low quartz (SiO2), C incorporated on the O sublattice (C_O), charge -1, spin 1/2, about C1 symmetry, nucleus: C with 2 Si at 1.74 Å, part of the defect and with the most spin by r2SCAN on HSE06 geometries => Voronoi atomic spin population ρ 0.801 electrons
gaseous CHClBr2, name: dibromochloromethane by ωB97X-D3(BJ) => net atomic charge of carbon in the Hirshfeld scheme -0.03 e, net atomic charge of hydrogen in the Hirshfeld scheme 0.07 e, net atomic charge of chlorine in the Hirshfeld scheme -0.02 e, per-atom Br Hirshfeld charge -0.01 e
amorphous ternary oxide containing gallium and zinc in a mole ratio of 5 to 1, O atom (neighbours Ga at 1.85 Å (which has 4 O), Ga at 1.92 Å (4 O), Ga at 1.99 Å (4 O); 2.22 Å from the defect) at an O vacancy (charge +2; the missing O was bonded to 4 Ga; nearest metals Ga at 1.9 Å, Ga at 2.1 Å, Ga at 2.2 Å, Ga at 2.4 Å and Ga at 3.6 Å) by r²SCAN (remark: such values missed their lab check; a learned potential made the glass) => nuclear quadrupole coupling constant C_Q of ¹⁷O 6.36 MHz, electric-field-gradient (EFG) asymmetry η 0.65
bare cubic TaN(100), distorted, surface Ta atom (bonded to 5 N, and to O of the adsorbate; 0.1 Å below the adsorbate-free surface's top heavy atom) beside reacted N2O (split into N2 (on Ta) and O (on Ta)), coverage 0.65 per nm² by PBEsol ΔSCF on r2SCAN+rVV10 geometries (remark: its lab check passed, but had no case like this; the thin slab distorts; the surface is metastable, as it has a lower form; the slab is probably too thin, so it may be 0.4 eV off; its calibration, in a metal, may not carry over; other products may be lower) => Ta 4f7/2 BE (vs. EF, one-point calibration to experiment) 24.35 eV
adsorbed CH on Rh(111) with preadsorbed O at 11.9 atoms/nm², periodic surface cell of 1.01 square nanometres by rev-vdW-DF2 (remark: this method missed its lab check on clean surfaces) => reaction energy of formation from gaseous CH4 and gaseous H2 1.49 eV, change in adsorption energy relative to the clean surface (positive = weaker binding) 0.90 eV
interstitial H in a non-crystalline In-Ga-Zn mixed oxide (In:Ga:Zn = 1:3:2 by moles of metal) by HSE06 (relaxed in HSE06) (remark: a learned potential made the glass; not checked against measurements; the RPA puts such levels lower in energy; some of its traps are shallow in r2SCAN, and may ionise in a larger cell) => standard deviation over sites of the Fermi level at which charge states +1 and -1 have equal formation energy 0.17 eV, site-to-site standard deviation of the +1/-1 thermodynamic transition level, allowing any energy-lowering hop in each charge state 0.17 eV
ZrF4(100) in the β phase, reaction ZrH4* → Zr vacancy + ZrH4(g) at a top Zr atom (originally bonded to 6 F), in-plane supercell area: 1.54 nm2 by HSE06-D3(BJ)//r2SCAN+rVV10 (remark: not checked against measurements) => desorption energy of the volatile etch product 3.99 eV
hydroxylated (-111) face of monoclinic-phase HfO2 with singly coordinated OH at 2.3 nm⁻² and bridging OH at 2.3 nm⁻², band of the skeletal bend at Mo bonded to five C and O (mixed with the skeletal bend at O bonded to C and Hf; the highest in wavenumber of 3 such; one mode per cell) at the reacting site after the step Mo(CO)6 → Mo(CO)5* + CO, slab model with a cell area of 1.3 nm² by r2SCAN+rVV10 (remark: such values missed their lab check in r2SCAN+rVV10; the product may have lower forms) => harm. freq. 655 cm-1, harmonic wavenumber after deuteration (H → D) 656 cm-1
amorphous SiO2 (OH/Si = 1/6, modeled as Si36O75H6), one H2O molecule, transition-state structure in one cell's limiting constriction, whose centre lies 2.34 Å from the nearest atom of the undistorted network, shortest contact 2.34 Å from guest H to host O by r2SCAN+rVV10 (remark: the glass is a bond-switching model; a lower path may be missing) => rigid-host harmonic ω_max of the guest 3880 cm-1, guest harm. vib. freq. (2nd highest, glass fixed) 3770 cm-1, 3rd highest harmonic frequency of the guest (host atoms fixed) 1590 cm-1, 4th highest harmonic vibrational wavenumber of the guest in the rigid glass 350 cm-1, 5th highest harmonic vibrational wavenumber of the guest in the rigid glass 300 cm-1, 6th highest harmonic vibrational wavenumber of the guest in the rigid glass 260 cm-1
zinc- and hafnium-codoped wurtzite GaN, with 16.7% and 16.7% of cation sites occupied, respectively, (0001) film, εxx = εyy = 0%, single SQS cell (Ga32Zn8Hf8N48), single ferroelectric domain by r2SCAN+rVV10 (remark: not checked against measurements) => stiffness tensor element c11 298 GPa, stiffness tensor element c12 138 GPa, stiffness tensor element c13 117 GPa, stiffness tensor element c33 274 GPa, stiffness tensor element c44 78 GPa
alpha-Ga2O3 in R-3c, Al incorporated on the Ga sublattice (Al_Ga) by r²SCAN => number of unpaired electrons per defect of charge +1 1, number of unpaired electrons per defect of charge 0 0.0
CaF2 in Fm-3m, fluorite structure, (001)[110] shear, other stress components relaxed by r²SCAN => minimum phonon frequency over q-points commensurate with a small supercell at a shear strain of 14% (excluding acoustic modes at Γ, imaginary given as negative) 2.28 THz, minimum phonon frequency over q-points commensurate with a small supercell at a shear strain of 17.5% (excluding acoustic modes at Γ, imaginary given as negative) 0.43 THz